Simulation summary

Q: What does r²SCAN give for Ti6In2S (P-62m)?
A: The magnitude of the S quadrupole coupling constant is 5.92 MHz and the frequency of the uppermost S NQR line is 2.96 MHz.

Q: What does r²SCAN give for ScZrFe2Ge2C (No. 8)?
A: The volume per atom is 14.7 Å³/atom.

Task: estimate the r²SCAN result for LaMnNiGe2 (No. 119).
Answer: imaginary part of the interband dielectric function at 3 eV 11 and imaginary part of the interband dielectric function at 5 eV 9.9

Q: What does r²SCAN give for YIrIn4 (No. 51)?
A: The shortest Ir–In bond length is 2.62 Å and the shortest Y–Ir bond length is 2.91 Å.

Task: estimate the r²SCAN result for Rh3IrZn4 (No. 123).
Answer: theoretical band gap in the presence of spin-orbit coupling 0.00 eV

Task: estimate the r²SCAN result for TiMoC2 (R3m) (remark: metallic, and in good metals electrons carry most of the heat).
Answer: B/G ratio 1.41, longitudinal speed of sound 9.42 km/s, S-wave velocity V_S 5.68 km/s, average sound velocity 6.28 km/s, Debye temperature T_D 861 K and κ_ph,min 2.4 W/m-K

Q: What does HSE give for AuScSnTe3 (No. 63)?
A: The theoretical band gap in the presence of spin-orbit coupling is 0.00 eV.

Q: What does r²SCAN give for Ag7As (No. 225)?
A: The imaginary part of the interband dielectric function at 3 eV is 4.7 and the imaginary part of the interband dielectric function at 5 eV is 4.0.